Within HSE12, the (110) surface of CaV2O6 (C2/c) (14.0 Å film) is found to have an ionization potential of 8.21 eV.
Within DFT (LDA), a two-dimensional crystal of aluminum oxide chloride (Pca21) (2-layer-thick film) is found to have an ionization potential of 8.07 eV.
Within DFT-r2SCAN, Bi1 Sb3 Se6(010) (P21/m) (8.0 Å slab) is found to have an ionization potential of 5.45 eV.
The (11-20) surface of BeHgS2 (R3m) (5.6 Å film) was studied in LDA+SOC, where its ionization potential equals 6.14 eV.
A two-dimensional crystal of Mo1 Te4 W1 (Cmm2) (1-layer-thick film) was studied in rVV10, where its ionization potential equals 4.92 eV.
A sheet of CaPS3 was studied in DFT-r2SCAN, where its ionization potential equals 7.15 eV.
Cd2 Hg1 Se2 Te1(010) (Cm) (8.8 Å slab) was studied in SG4, where its ionization potential equals 5.31 eV.
Within DFT-r2SCAN, O6 Pt1 Sr2 Ti1(100) (I4/m) (5.5 Å slab) is found to have an ionization potential of 4.92 eV.
Within DFT-HSE06, In on the Ge site (In_Ge) in a sheet of germanium(II) sulfide (site fraction 1/16) (remark: doubtful) is found to have an ionization potential of 6.41 eV.
Within DFT-HSE06, Ba2 Cl6 Sr1(110) (Immm) (8.2 Å slab) is found to have an ionization potential of 8.01 eV.
A two-dimensional crystal of nickel diselenide (P-3m1) (1-layer-thick film) was studied in DFT-r2SCAN, where its ionization potential equals 5.14 eV.
The (11-20) surface of MgPb2S2Se (P3m1) (8.1 Å film) was studied in DFT-r2SCAN, where its ionization potential equals 5.15 eV.
Within MS0, a two-dimensional crystal of palladium(II) selenite (C2/m) (3-layer-thick film) is found to have an ionization potential of 5.16 eV.
Bi1 La1 O4(001) (C2/c) (6.2 Å slab) was studied in r2SCAN+D3(BJ)-ATM, where its ionization potential equals 5.66 eV.
Within WC, Au5 Cs4 K1(110) (P4/mmm) (5.9 Å slab) is found to have an ionization potential of 2.04 eV.
As4 Mg2 Si1 Sn1(100) (I-4) (15.0 Å slab) was studied in DFT-r2SCAN, where its ionization potential equals 4.98 eV.
The (010) surface of Ba2Bi2O2Te3 (C2/m) (4.3 Å film) was studied in DFT-PBEsol, where its ionization potential equals 4.83 eV.
Within DFT-PBEsol, the (100) surface of CdZn4SeTe4 (Imm2) (6.4 Å film) is found to have an ionization potential of 5.32 eV.
A sheet of Pt4S3Se5 was studied in DFT (LDA) (remark: doubtful), where its ionization potential equals 5.96 eV.
A sheet of SrInBF6 (P1) (2 layers) was studied in DFT (LDA) (remark: doubtful), where its ionization potential equals 7.51 eV.
Within PBEsol+D3(BJ)+SOC, Br on the I site (Br_I) in a sheet of thorium nitride iodide (doped with 12.5% bromine) is found to have an ionization potential of 5.65 eV.
Within DFT-HSE06, Ca1 O3 Sr2(10-10) (P-3m1) (12.3 Å slab) is found to have an ionization potential of 3.74 eV.
Cd1 Cl6 Cr1 Tl1(11-20) (P312) (13.0 Å slab) was studied in HSE12, where its ionization potential equals 8.30 eV.
The (0001) surface of CdO (P63/mmc) (9.5 Å film) was studied in DFT-HSE06, where its ionization potential equals 5.95 eV.
A two-dimensional crystal of I6 Mn2 Pb1 (C2/m) (1-layer-thick film) was studied in r2SCAN+D3(BJ), where its ionization potential equals 6.13 eV.
Within BEEF-vdW, barium aluminum sulfide(100) (I422) (11.5 Å slab) is found to have an ionization potential of 6.41 eV.
The (110) surface of MgZrNi2Bi2 (I-42d) (8.7 Å film) was studied in r2SCAN+rVV10, where its ionization potential equals 4.02 eV.
A two-dimensional crystal of Ni1 Pd3 Se8 (C2/m) (1-layer-thick film) was studied in rVV10, where its ionization potential equals 5.46 eV.
Po2 Rb3 Se2 Ta1(110) (Fmm2) (21.2 Å slab) was studied in TPSS, where its ionization potential equals 4.80 eV.
Within DFT (LDA), the (010) surface of TlHfS2F (P21/m) (7.3 Å film) is found to have an ionization potential of 6.12 eV.
Within DFT-HSE06, the (11-20) surface of RbLi2YCl6 (R-3) (13.0 Å film) is found to have an ionization potential of 8.19 eV.
Cr1 Cu1 O3 S1 Sr2(100) (P4/nmm) (7.7 Å slab) was studied in DFT-r2SCAN, where its ionization potential equals 3.40 eV.